Calculated properties

Crystal	Symmetry	System	experimental value	Theory	Result
Au₂ThSi₂ (100)	I4/mmm	8.6 Å thin film	-	r2SCAN+SOC	theoretical electronic band gap 0.00 eV
Sc₂S₃	P3̄m1	-	Sc2S3 (orthorhombic, Fddd): density 2.91 g/cm³ (298 K)	HSE06+D3	lattice parameter along the a axis 3.717 angstrom; unit-cell edge length c 9.125 angstrom; density ρ 2.831 g/cm^3; average nearest-neighbor distance 2.518 angstrom; average layer spacing d_avg 9.125 angstrom